First-principles data

Crystal; Space group; System; experimental value; Functional; Remark; Result
trichromium silicide; No. 225; -; Cr3Si (Pm-3n): Debye temperature 439 K (film, from parallel-resistor fit to resistivity curve, Bloch-Grüneisen resistivity fit); MACE-MPA-0 (machine-learned potential); -; "polycrystalline longitudinal sound velocity 6.662 km s⁻¹; transverse elastic wave velocity in the polycrystal 3.133 km s⁻¹; Debye characteristic temperature from elastic data 467.1 K"
Au5In; P-62m; -; -; LDA; -; frequency of the lowest Γ-point optical mode (negative values denote imaginary frequencies) 61.44 1/cm
PbZnCu2Te4; No. 121; -; -; r2SCAN; without LO-TO splitting; maximum zone-center phonon frequency (no LO-TO splitting) 187 1/cm
Li2BaMg2Ga2; R-3m; -; -; SOGGA; -; density of states N(E) averaged over approximately EF ± 0.2 eV 0.681 states/eV per atom
cadmium orthostannate; No. 12; -; -; HISS; doubtful: it includes the strain energy of another functional's geometry; relative energy E_rel (reference: Pbam structure) 78.61 meV/atom
VTa; P4/nmm; on the lattice of VW; -; r2SCAN; -; "average nearest-neighbor distance ⟨dNN⟩ 2.612 Å; average of the 14 shortest interatomic distances from the Ta site 2.871 Å"
V2GaN; P63/mmc; -; -; PBEsol+DMFT; -; "maximum dynamically screened moment of a d shell in the paramagnetic state 0.216 Bohr magnetons; maximum instantaneous local moment of a d shell 1.842 Bohr magnetons; ratio of the quasiparticle effective mass to the band mass 1.328"
AlTiHf2C4; No. 47; -; -; r2SCAN; -; "calculated density 8.730 g/cm3; average nearest-neighbor distance ⟨dNN⟩ 2.226 Å; length of lattice vector a 3.196 Å; lattice parameter b 4.454 Å; cell length c 6.412 Å; average of the 6 shortest interatomic distances from the Ti site 2.225 Å"
lithium hydrogen selenide; No. 40; -; -; PET-OMAD-S (machine-learned potential); doubtful: it relaxed to a cell whose proportions differ from the given one's by over 8%; frequency of the lowest Γ-point optical mode (negative values denote imaginary frequencies) 71.02 1/cm
ordered Sc0.5Al0.5YN2; No. 10; -; -; PBEsol; -; "arithmetic mean of the Voigt and Reuss shear moduli 117.6 GPa; polycrystalline Young's modulus (Hill) 292.1 GPa; polycrystalline Poisson's ratio ν (Hill average) 0.242; polycrystalline longitudinal sound velocity 8.111 km s⁻¹; transverse elastic wave velocity in the polycrystal 4.731 km s⁻¹"
Ba4TeO3; No. 221; -; -; PET-OMAD-S (machine-learned potential); -; Debye characteristic temperature from elastic data 252.8 K
Al2CS; No. 115; -; -; PBEsol; -; ΔHf -0.5 eV/atom
Al3Cu6MoTa2; No. 65; -; -; PBEsol; -; "polycrystalline longitudinal sound velocity 5.453 km s⁻¹; transverse elastic wave velocity in the polycrystal 2.942 km s⁻¹; Debye characteristic temperature from elastic data 411.9 K"
Sb6WO12; R-3; -; -; MACE-MPA-0 (machine-learned potential); -; volume per atom 18 A^3/atom
ordered Ga0.875Al0.125Te; No. 156; -; -; r2SCAN+D3(BJ); without LO-TO splitting; maximum zone-center phonon frequency (no LO-TO splitting) 394 1/cm
BiLi2NaBr6; No. 148; +2.25% equibiaxial strain in (0001), other strain components zero; -; PBEsol; -; calculated lowest direct bandgap 3.388 eV
TiHf2S4Se2; No. 8; -; -; r2SCAN+rVV10; doubtful; conduction-band effective mass 0.68 mₑ
antimony(V) oxide; No. 15; -; -; MACE-MPA-0 (machine-learned potential); -; frequency of the lowest Γ-point optical mode (negative values denote imaginary frequencies) 110.0 1/cm
zirconium germanate; No. 65; biaxially strained by +1.5% in the (001) plane; -; DD-PBE0; -; calculated band gap 3.5 eV
SnCdSe2; No. 123; -; -; HSE06; -; density of states N(E) averaged over approximately EF ± 0.2 eV 0.137 states/eV per atom
Pt2CuAl3; P-3m1; -; -; r2SCAN; -; volume per atom 14 A^3/atom
SnPt2ZnSr; No. 119; -; -; GAM; -; frequency of the lowest Γ-point optical mode (negative values denote imaginary frequencies) 69.41 1/cm
Mo5Lu; No. 123; -; -; r2SCAN; without LO-TO splitting; maximum zone-center phonon frequency (no LO-TO splitting) 264 1/cm
MoWTaHf; No. 6; -; -; rev-vdW-DF2; doubtful: it includes the strain energy of another functional's geometry; ΔHf 0.0 eV/atom